Simulation summary

SnGeIn4Te8 (space group C2/m), sheet, 1 layer
functional: r2SCAN+rVV10
formation energy: -0.27 eV/atom

rhombohedral GaIn$_{2}$Sc$_{2}$N$_{5}$ (space group R3m), neutral N vacancy ($\mathrm{V_{N}}$) (site 3 of 5), 30-atom host supercell, chemical potentials taken from the elemental phases
functional: MACE-MPA-0 (machine-learned potential)
formation energy: 2.14 eV

Bi$_{2}$Sb$_{2}$Se$_{3}$Te$_{3}$, neutral antisite Sb on the Te sublattice ($\mathrm{Sb_{Te}}$) (6-fold site) in a sheet, calculated in a cell of 20 atoms
functional: TASK
net spin moment of the cell: 1 μB
largest spin moment on one atom: 0.163 μB

Ba3RhC3N3 (space group P63/m), (0001) surface, 11.5 Å film
functional: hybrid DFT (HSE06)
electron affinity: 1.65 eV